Formula & Symmetry & System & Theory & Result \\
\hline
BaLaNi2As2 & P-3m1 & Sb substituting for As, 1 in 8 & r2SCAN+rVV10 & D(E) averaged from about 0.4 eV below to about 0.4 eV above E$_F$ 0.607 states/eV per atom \\
Mo$_2$CrPdN & P4/mmm, tetragonal & - & OFR2 & D(E) averaged from about 0.4 eV below to about 0.4 eV above E$_F$ 0.927 states/eV per atom; spin polarization near the Fermi level 6.92 %; largest single-site spin moment (m$_{max}$) 2.062 μ_B \\
SrAu$_2$SnS$_4$ & I222, orthorhombic & (100)-oriented surface, 16.2 Å thick layer & HSE06 hybrid DFT & CBM depth below vacuum 4.16 eV \\
Sc$_4$AgCu & P4/mmm, tetragonal & (110)-oriented surface, 9.1 Å thick layer & r2SCAN meta-GGA & E$_{vac}$ − E$_F$ 3.29 eV \\